{"compound": "bare TiN(100) versus amorphous SiO2 with 4.1 OH per nm²", "system": "initial uptake of (2,4-dimethylpentadienyl)(ethylcyclopentadienyl)ruthenium after the inhibitor acetylacetone (enol) (100 Pa; a full layer wherever it stays), precursor at 10 Pa", "method": "transition-state theory on optB88-vdW//r2SCAN+rVV10 (no better than guessing on published processes)", "remark": "r2SCAN+rVV10 missed its lab check on sticking probabilities; first steps on ideal surfaces, not a film's selectivity; one patch of a glass that a learned potential made; the limits are for a further step that takes 1 s or no time; the slab has a lower form; this approach missed its lab check on selectivity; uptake on SiO2 is rough; uptake on TiN(100) is rough", "log₁₀ of uptake rate on TiN(100) over SiO2 (lower limit, 150 °C)": -62.3, "upper end of the estimated range of log10 of the TiN(100)-to-SiO2 uptake rate ratio at 150 °C": -58.0}